Relaxed structures from a DFT study of interstitial Zr at the 30° Shockley partial in Si (Fd-3m)

They can include metastable forms and reference structures, such as a clean host or a free molecule. Learned potentials proposed many of the starting structures, and made any amorphous part.

The defect in the dipole's cell (Si576Zr, charge +1, net moment 1 μB), relaxed in r2SCAN:
577
Lattice="20.5541 -18.8822 0.9265 19.5229 18.8822 -0.7957 0 0 15.3992" pbc="T T T"
Si 12.01 9.022 -0.292
Si 27.568 9.824 -0.265
Si 25.382 6.672 -0.178
Si 25.364 9.021 -0.184
Si 14.249 9.808 -0.191
Si 16.551 3.53 -0.086
Si 23.224 3.531 -0.077
Si 16.503 5.886 -0.149
Si 23.173 5.883 -0.127
Si 18.728 6.666 -0.122
Si 18.713 9.023 -0.133
Si 20.936 9.806 -0.132
Si 14.292 12.175 -0.132
Si 20.946 12.162 -0.1
Si 23.164 12.95 -0.129
Si 16.53 12.953 -0.097
Si 23.201 15.306 -0.063
Si 21.017 2.741 -0.05
Si 16.602 15.31 -0.013
Si 18.835 16.111 -0.005
Si 12.379 -0.411 0.139
Si 14.551 0.388 0.066
Si 21.114 0.387 0.055
Si 25.734 -2.748 0.229
Si 12.421 -2.778 0.264
Si 28.051 -6.685 0.404
Si 10.288 -6.035 0.435
Si 10.284 -3.727 0.436
Si 8.05 -6.727 0.556
Si 30.283 -5.931 0.617
Si 30.263 -3.427 0.63
Si 5.883 -2.773 0.672
Si 5.955 -0.392 0.85
Si 32.669 -2.718 0.928
Si 3.791 0.41 0.943
Si 39.566 -0.403 1.073
Si 37.379 0.411 1.138
Si 4.065 2.764 1.163
Si 6.334 3.528 1.244
Si 32.824 -0.371 1.3
Si 6.375 5.892 1.32
Si 33.115 3.613 1.437
Si 33.133 5.951 1.48
Si 8.625 6.643 1.522
Si 28.701 6.716 1.606
Si 28.689 9.054 1.63
Si 10.881 9.815 1.604
Si 9.187 -0.624 1.716
Si 10.95 2.694 1.681
Si 30.906 2.88 1.65
Si 13.141 5.876 1.687
Si 26.505 5.898 1.734
Si 15.369 9.025 1.748
Si 24.256 9.801 1.75
Si 24.348 2.745 1.846
Si 13.175 3.513 1.762
Si 26.545 3.545 1.781
Si 19.844 5.88 1.811
Si 15.372 6.664 1.762
Si 22.06 6.664 1.799
Si 22.041 9.017 1.79
Si 17.6 9.808 1.79
Si 24.257 12.149 1.777
Si 17.627 12.168 1.831
Si 19.853 12.953 1.839
Si 28.823 -0.34 1.933
Si 24.474 0.391 1.928
Si 17.679 2.743 1.861
Si 19.895 3.526 1.865
Si 19.908 15.309 1.915
Si 22.128 16.109 1.889
Si 15.594 -0.4 2.04
Si 22.268 -0.4 1.97
Si 11.247 0.368 2.036
Si 17.799 0.391 2
Si 17.97 -16.104 2.102
Si 20.196 -15.315 2.08
Si 20.167 -3.536 2.108
Si 15.721 -2.754 2.125
Si 22.382 -2.752 2.11
Si 20.24 -12.959 2.151
Si 15.821 -12.155 2.205
Si 22.469 -12.177 2.167
Si 15.819 -9.807 2.229
Si 22.481 -9.819 2.195
Si 18.034 -9.025 2.191
Si 24.713 -9.042 2.243
Si 18.009 -6.673 2.178
Si 24.694 -6.68 2.219
Si 13.568 -5.905 2.241
Si 20.225 -5.89 2.167
Si 13.524 -3.552 2.19
Si 26.863 -3.534 2.202
Si 11.387 -9.065 2.347
Si 26.927 -5.895 2.306
Si 9.172 -2.884 2.327
Si 30.894 0.622 2.268
Si 29.199 -9.858 2.407
Si 11.374 -6.727 2.37
Si 29.055 -2.653 2.405
Si 31.476 -6.694 2.518
Si 6.945 -5.956 2.501
Si 6.965 -3.618 2.547
Si 33.719 -5.919 2.699
Si 7.259 0.365 2.698
Si 33.81 -3.563 2.782
Si 36.057 -2.774 2.844
Si 2.725 -0.405 2.863
Si 0.536 0.402 2.918
Si 36.298 -0.415 3.047
Si 34.134 0.389 3.141
Si 7.479 2.705 3.152
Si 34.203 2.77 3.311
Si 32.027 6.719 3.424
Si 9.748 3.43 3.538
Si 29.791 3.72 3.542
Si 9.754 5.821 3.481
Si 29.787 6.028 3.543
Si 11.992 6.636 3.587
Si 12.004 9.012 3.551
Si 27.583 9.809 3.583
Si 14.318 2.735 3.729
Si 27.649 2.781 3.71
Si 16.498 5.881 3.704
Si 23.183 5.883 3.72
Si 18.723 6.664 3.729
Si 25.392 6.678 3.666
Si 18.713 9.021 3.717
Si 25.369 9.026 3.663
Si 14.241 9.804 3.662
Si 20.936 9.806 3.719
Si 14.272 12.171 3.703
Si 23.176 12.951 3.721
Si 27.686 0.415 3.838
Si 21.024 2.743 3.797
Si 16.544 3.524 3.766
Si 23.232 3.529 3.769
Si 20.956 12.163 3.752
Si 16.511 12.952 3.756
Si 16.581 15.31 3.839
Si 23.226 15.309 3.785
Si 18.952 -0.396 3.915
Si 25.518 -0.396 3.903
Si 14.437 0.385 3.947
Si 21.155 0.39 3.892
Si 18.813 16.108 3.853
Si 21.28 -16.112 3.998
Si 16.886 -15.308 4.048
Si 23.521 -15.32 4.022
Si 16.841 -3.539 4.049
Si 19.047 -2.749 4.021
Si 12.225 -0.429 4.046
Si 16.917 -12.953 4.112
Si 23.575 -12.961 4.095
Si 19.137 -12.17 4.085
Si 19.141 -9.814 4.113
Si 21.364 -9.033 4.116
Si 21.341 -6.677 4.1
Si 16.897 -5.891 4.102
Si 23.565 -5.898 4.129
Si 23.508 -3.542 4.058
Si 12.414 -2.774 4.121
Si 25.725 -2.745 4.098
Si 25.817 -12.188 4.161
Si 12.507 -9.832 4.244
Si 25.84 -9.821 4.181
Si 14.711 -9.027 4.163
Si 14.688 -6.679 4.154
Si 28.081 -9.043 4.301
Si 28.09 -6.663 4.253
Si 10.245 -5.914 4.292
Si 10.225 -3.554 4.299
Si 30.367 -3.458 4.304
Si 8.047 -6.726 4.407
Si 30.329 -5.846 4.371
Si 5.927 -2.792 4.516
Si 6.137 -0.43 4.638
Si 32.652 -2.733 4.668
Si 3.931 0.393 4.747
Si 30.938 0.613 4.72
Si 32.991 -0.401 5.033
Si 39.5 -0.405 4.962
Si 37.307 0.401 5.029
Si 4.086 2.757 5.003
Si 6.348 3.52 5.077
Si 6.385 5.888 5.16
Si 33.134 3.617 5.255
Si 33.139 5.954 5.324
Si 30.933 2.867 5.372
Si 8.631 6.644 5.364
Si 10.876 9.837 5.436
Si 10.923 2.679 5.546
Si 13.131 5.862 5.541
Si 28.696 6.724 5.506
Si 28.688 9.06 5.505
Si 13.16 3.496 5.619
Si 26.533 3.56 5.63
Si 26.497 5.909 5.59
Si 15.365 6.655 5.614
Si 22.063 6.663 5.645
Si 15.364 9.017 5.595
Si 22.042 9.015 5.638
Si 17.596 9.801 5.64
Si 24.256 9.798 5.6
Si 24.256 12.145 5.633
Si 28.985 -0.353 5.684
Si 17.684 2.744 5.707
Si 24.34 2.749 5.704
Si 19.899 3.527 5.711
Si 19.847 5.881 5.658
Si 17.621 12.16 5.673
Si 19.85 12.951 5.684
Si 22.138 16.108 5.729
Si 15.63 -0.401 5.844
Si 22.239 -0.399 5.848
Si 17.825 0.392 5.82
Si 24.434 0.395 5.823
Si 19.914 15.308 5.753
Si 20.186 -15.316 5.937
Si 17.958 -16.112 5.957
Si 20.235 -12.958 6.003
Si 22.465 -12.173 6.02
Si 22.482 -9.814 6.045
Si 18.034 -9.024 6.042
Si 18.005 -6.672 6.03
Si 20.22 -5.89 6.017
Si 13.529 -3.555 6.039
Si 20.161 -3.537 5.958
Si 26.911 -3.513 6.049
Si 15.725 -2.754 5.965
Si 22.373 -2.752 5.96
Si 11.089 0.347 5.987
Si 15.825 -12.152 6.05
Si 15.819 -9.804 6.079
Si 24.716 -9.034 6.093
Si 24.706 -6.671 6.067
Si 13.573 -5.907 6.083
Si 26.942 -5.88 6.143
Si 29.15 -2.688 6.125
Si 11.387 -9.065 6.173
Si 11.377 -6.73 6.171
Si 29.202 -9.855 6.252
Si 31.451 -6.662 6.333
Si 9.147 -2.874 6.306
Si 6.941 -5.96 6.356
Si 6.949 -3.623 6.427
Si 33.697 -5.901 6.537
Si 33.748 -3.533 6.611
Si 36.009 -2.763 6.684
Si 2.785 -0.404 6.658
Si 0.593 0.401 6.724
Si 7.094 0.394 6.652
Si 36.16 -0.398 6.938
Si 9.143 -0.622 6.962
Si 33.953 0.426 7.043
Si 7.449 2.724 7.021
Si 34.161 2.788 7.165
Si 9.746 5.829 7.332
Si 32.029 6.721 7.27
Si 9.733 3.441 7.393
Si 29.85 3.548 7.376
Si 29.831 5.908 7.384
Si 11.984 6.646 7.432
Si 11.996 9.027 7.386
Si 27.569 9.824 7.436
Si 27.653 2.784 7.543
Si 25.381 6.675 7.521
Si 25.364 9.023 7.515
Si 14.236 9.806 7.504
Si 14.261 12.173 7.536
Si 27.831 0.442 7.606
Si 14.333 2.732 7.575
Si 21.015 2.742 7.649
Si 16.552 3.528 7.614
Si 23.222 3.532 7.622
Si 16.505 5.883 7.55
Si 23.172 5.884 7.573
Si 18.729 6.664 7.578
Si 18.714 9.02 7.566
Si 20.936 9.804 7.568
Si 20.948 12.16 7.6
Si 23.166 12.949 7.572
Si 16.505 12.952 7.595
Si 23.207 15.305 7.637
Si 25.625 -0.389 7.719
Si 16.576 15.311 7.66
Si 18.817 16.108 7.687
Si 21.293 -16.113 7.84
Si 12.379 -0.411 7.839
Si 18.908 -0.397 7.777
Si 14.551 0.386 7.766
Si 21.112 0.389 7.754
Si 16.864 -15.314 7.9
Si 23.533 -15.322 7.862
Si 23.58 -12.963 7.938
Si 19.13 -12.172 7.936
Si 21.342 -6.675 7.946
Si 16.831 -3.537 7.9
Si 23.51 -3.536 7.897
Si 19.035 -2.75 7.87
Si 25.732 -2.74 7.923
Si 16.908 -12.956 7.962
Si 25.823 -12.193 8.004
Si 19.14 -9.815 7.962
Si 25.84 -9.824 8.027
Si 14.705 -9.031 8.014
Si 21.364 -9.032 7.965
Si 14.678 -6.682 8.007
Si 16.887 -5.89 7.954
Si 23.565 -5.892 7.969
Si 12.422 -2.779 7.965
Si 12.492 -9.816 8.093
Si 28.079 -9.042 8.145
Si 28.08 -6.661 8.099
Si 10.289 -6.035 8.135
Si 10.285 -3.727 8.136
Si 30.341 -3.448 8.112
Si 30.316 -5.838 8.208
Si 8.051 -6.727 8.257
Si 5.887 -2.773 8.372
Si 32.604 -2.705 8.52
Si 5.956 -0.392 8.55
Si 3.792 0.411 8.642
Si 39.56 -0.406 8.768
Si 37.371 0.402 8.819
Si 4.066 2.765 8.863
Si 6.334 3.53 8.943
Si 32.827 -0.368 8.98
Si 6.375 5.894 9.017
Si 33.115 3.618 9.128
Si 33.133 5.955 9.176
Si 8.624 6.647 9.217
Si 30.908 2.879 9.347
Si 28.701 6.716 9.308
Si 28.689 9.054 9.332
Si 10.87 9.839 9.279
Si 9.188 -0.625 9.417
Si 10.95 2.693 9.38
Si 13.14 5.874 9.379
Si 26.503 5.903 9.433
Si 15.365 9.021 9.436
Si 24.345 2.748 9.545
Si 13.174 3.512 9.461
Si 26.541 3.552 9.478
Si 19.845 5.88 9.511
Si 15.372 6.661 9.459
Si 22.061 6.664 9.5
Si 22.042 9.016 9.489
Si 17.596 9.805 9.486
Si 24.256 9.8 9.451
Si 24.259 12.148 9.478
Si 17.615 12.164 9.517
Si 19.845 12.952 9.534
Si 28.815 -0.323 9.614
Si 24.468 0.395 9.627
Si 17.679 2.743 9.562
Si 19.896 3.526 9.565
Si 19.906 15.309 9.599
Si 22.127 16.108 9.583
Si 15.595 -0.401 9.74
Si 22.264 -0.399 9.668
Si 11.247 0.367 9.736
Si 17.799 0.391 9.701
Si 17.969 -16.111 9.794
Si 20.194 -15.317 9.778
Si 20.239 -12.96 9.849
Si 20.161 -3.536 9.801
Si 15.721 -2.754 9.825
Si 22.372 -2.752 9.799
Si 15.821 -12.153 9.902
Si 22.468 -12.178 9.865
Si 15.819 -9.805 9.927
Si 22.479 -9.819 9.892
Si 18.034 -9.025 9.889
Si 24.709 -9.04 9.937
Si 18.008 -6.673 9.876
Si 24.686 -6.678 9.91
Si 13.568 -5.905 9.942
Si 20.223 -5.89 9.863
Si 13.524 -3.552 9.891
Si 26.859 -3.527 9.888
Si 29.061 -2.653 9.88
Si 11.387 -9.065 10.048
Si 26.913 -5.89 9.983
Si 9.173 -2.884 10.028
Si 30.897 0.618 9.954
Si 29.195 -9.853 10.099
Si 11.375 -6.727 10.071
Si 31.448 -6.658 10.167
Si 6.946 -5.957 10.201
Si 6.967 -3.618 10.248
Si 33.696 -5.906 10.378
Si 33.767 -3.541 10.407
Si 7.259 0.365 10.398
Si 36.032 -2.761 10.512
Si 2.723 -0.405 10.56
Si 0.533 0.401 10.612
Si 36.298 -0.407 10.738
Si 34.139 0.409 10.816
Si 7.478 2.706 10.85
Si 34.205 2.784 11.002
Si 32.028 6.717 11.123
Si 9.748 3.431 11.236
Si 29.792 3.713 11.241
Si 9.752 5.823 11.175
Si 29.789 6.023 11.244
Si 12.007 9.018 11.215
Si 11.99 6.637 11.278
Si 27.583 9.809 11.284
Si 14.318 2.735 11.428
Si 27.645 2.783 11.404
Si 16.498 5.882 11.402
Si 23.183 5.883 11.421
Si 18.723 6.664 11.428
Si 25.392 6.676 11.368
Si 18.712 9.021 11.414
Si 25.37 9.025 11.364
Si 14.243 9.801 11.351
Si 20.935 9.806 11.417
Si 14.264 12.166 11.374
Si 20.952 12.163 11.446
Si 16.506 12.947 11.448
Si 23.173 12.951 11.418
Si 27.678 0.421 11.523
Si 21.025 2.742 11.498
Si 16.544 3.524 11.466
Si 23.232 3.529 11.47
Si 16.58 15.306 11.496
Si 23.223 15.309 11.481
Si 18.814 16.108 11.537
Si 18.952 -0.396 11.615
Si 25.511 -0.394 11.599
Si 14.438 0.385 11.648
Si 21.155 0.39 11.592
Si 21.278 -16.113 11.695
Si 16.89 -15.304 11.741
Si 23.52 -15.321 11.721
Si 16.843 -3.54 11.749
Si 23.49 -3.544 11.743
Si 19.048 -2.75 11.72
Si 12.225 -0.429 11.746
Si 16.918 -12.95 11.809
Si 23.572 -12.963 11.794
Si 19.137 -12.169 11.783
Si 19.14 -9.814 11.811
Si 21.363 -9.034 11.814
Si 21.337 -6.678 11.798
Si 16.898 -5.892 11.803
Si 23.56 -5.899 11.822
Si 30.147 -3.415 11.838
Si 12.415 -2.774 11.822
Si 25.699 -2.745 11.771
Si 25.814 -12.19 11.858
Si 12.508 -9.834 11.944
Si 25.829 -9.823 11.877
Si 14.711 -9.028 11.863
Si 14.69 -6.68 11.854
Si 28.036 -6.664 11.943
Si 28.068 -9.043 11.99
Si 10.245 -5.915 11.993
Si 30.248 -5.835 11.997
Si 10.226 -3.554 12
Si 8.048 -6.726 12.108
Si 5.925 -2.792 12.214
Si 32.717 -2.66 12.311
Si 6.136 -0.429 12.337
Si 3.929 0.392 12.445
Si 30.937 0.593 12.406
Si 33.024 -0.361 12.729
Si 39.501 -0.405 12.658
Si 37.312 0.411 12.718
Si 4.084 2.756 12.702
Si 6.347 3.518 12.776
Si 6.38 5.886 12.858
Si 33.132 3.61 12.953
Si 33.138 5.948 13.024
Si 30.932 2.851 13.07
Si 8.628 6.638 13.063
Si 10.876 9.758 13.133
Si 10.923 2.68 13.245
Si 13.131 5.867 13.236
Si 28.697 6.721 13.205
Si 28.689 9.058 13.205
Si 13.159 3.498 13.316
Si 26.537 3.552 13.333
Si 26.499 5.903 13.292
Si 15.365 6.658 13.311
Si 22.063 6.663 13.345
Si 15.364 9.021 13.291
Si 22.041 9.015 13.337
Si 17.597 9.803 13.337
Si 24.255 9.797 13.3
Si 24.253 12.145 13.331
Si 28.967 -0.354 13.363
Si 17.684 2.744 13.407
Si 24.341 2.747 13.404
Si 19.899 3.527 13.412
Si 19.847 5.881 13.358
Si 17.621 12.162 13.368
Si 19.85 12.951 13.38
Si 19.908 15.309 13.447
Si 22.134 16.109 13.425
Si 15.63 -0.401 13.544
Si 22.24 -0.402 13.548
Si 17.826 0.392 13.521
Si 24.435 0.393 13.523
Si 20.187 -15.314 13.635
Si 17.959 -16.104 13.653
Si 20.234 -12.958 13.702
Si 15.825 -12.155 13.749
Si 22.463 -12.175 13.719
Si 22.477 -9.817 13.744
Si 18.035 -9.026 13.742
Si 18.007 -6.673 13.731
Si 20.222 -5.891 13.718
Si 13.532 -3.556 13.739
Si 20.163 -3.537 13.658
Si 26.844 -3.535 13.719
Si 15.728 -2.754 13.667
Si 22.376 -2.754 13.659
Si 11.089 0.348 13.686
Si 15.819 -9.806 13.779
Si 24.709 -9.04 13.791
Si 24.689 -6.679 13.766
Si 13.574 -5.908 13.784
Si 26.918 -5.893 13.847
Si 29.019 -2.683 13.759
Si 29.175 -9.86 13.947
Si 11.388 -9.067 13.873
Si 11.378 -6.731 13.872
Zr 31.46 -4.198 14.017
Si 9.146 -2.873 14.005
Si 31.445 -6.764 14.072
Si 6.939 -5.96 14.055
Si 6.947 -3.623 14.126
Si 33.772 -5.925 14.253
Si 33.926 -3.505 14.431
Si 36.123 -2.715 14.377
Si 2.784 -0.404 14.357
Si 0.592 0.401 14.423
Si 7.093 0.395 14.351
Si 36.177 -0.36 14.645
Si 9.142 -0.621 14.661
Si 7.449 2.725 14.721
Si 33.957 0.427 14.766
Si 34.161 2.791 14.87
Si 9.746 5.83 15.033
Si 32.029 6.716 14.971
Si 9.733 3.441 15.093
Si 29.851 3.54 15.074
Si 29.832 5.903 15.083
Si 11.988 6.64 15.133
Si 27.657 2.768 15.248
Si 27.841 0.421 15.312
Si 14.332 2.735 15.274
Si 25.629 -0.397 15.418
Si 21.29 -16.113 15.539
Si 18.91 -0.398 15.477
Si 16.866 -15.314 15.601
Si 23.53 -15.325 15.562
Si 23.576 -12.967 15.638
Si 19.131 -12.173 15.636
Si 21.343 -6.676 15.649
Si 16.835 -3.538 15.601
Si 23.51 -3.536 15.603
Si 19.041 -2.751 15.573
Si 16.908 -12.957 15.663
Si 25.818 -12.201 15.705
Si 19.141 -9.816 15.663
Si 25.83 -9.834 15.727
Si 14.705 -9.033 15.714
Si 21.364 -9.033 15.667
Si 14.679 -6.683 15.707
Si 16.888 -5.891 15.654
Si 23.567 -5.893 15.677
Si 12.492 -9.819 15.794
Si 28.069 -9.059 15.853
